DFT results

| crystal | system | functional | remark | result |
|---|---|---|---|---|
| the reaction N2O* → N2* + O* on Ru(0001) precovered with 1.3 dmpd per nm² | 1.59 nm² cell, dmpd: 2,4-dimethylpentadienyl | rev-vdW-DF2 | this method missed its lab check on clean surfaces' barriers | activation barrier from the adsorbed reactant 0.14 eV; reverse activation barrier from the separately adsorbed products 2.67 eV; energy of the transition state relative to the gas-phase reactant -1.36 eV |
| reaction Ir(EtCp)(chd)* → Ir(cyclo[C(CHCH3)CHCHCHCH])(chd)* + H* on Ir(111) precovered with 3.7 NH per nm² | 1.61 nm² cell, chd: 1,3-cyclohexadiene | r2SCAN+rVV10//rev-vdW-DF2 | the same calculation in rev-vdW-DF2 missed its lab check on clean surfaces' barriers; the layer has a lower arrangement that the search missed; the search may have missed a lower arrangement of the layer | activation barrier from the adsorbed reactant 1.05 eV |
| dissociation of adsorbed H<sub>2</sub> into 2 adsorbed H atoms on Mo(321) at an I precoverage of 6.3 nm⁻² | cell cross-section 1.11 nm^2 | r2SCAN+rVV10//rev-vdW-DF2 | the same calculation in rev-vdW-DF2 missed its lab check on clean surfaces' barriers; an adsorbed state may be short-lived; getting through the layer probably has a higher barrier; the saddle is mainly another motion than the bond's breaking; the top lies below the separated reactants or products | activation barrier from the adsorbed reactant -0.08 eV |
| the reaction Rh(CH3)(PF3)2* → Rh(PF3)2* + CH3* on Rh(100) | - | RPBE//rev-vdW-DF2 | a bond is so stretched that an adsorbate may be little more than its pieces; the barrier may be far too high, as the path may not begin at the reactant's lowest pose | activation barrier from the adsorbed reactant 0.32 eV |